When a Zn atom (neighbours O at 1.95, 2.02 and 2.05 Å; H at 1.62 Å; nearest metal Zn at 3.09 Å; 1.62 Å from the defect) at two interstitial H from a split H2 (charge 0; as one H on metal and a hydroxyl; the metals nearest to either H are Zn at 1.6 Å, Zn at 2.4 Å, Zn at 2.5 Å, In at 2.6 Å and In at 2.7 Å) in amorphous ternary oxide containing indium and zinc in a mole ratio of 1 to 5 is calculated with r²SCAN ΔSCF (remark: not checked against measurements; a learned potential made the glass; includes a lasting rearrangement of the glass), the core-level Zn 2p binding-energy shift (relative to its element's mean in the defect-free film) is 0.15 eV.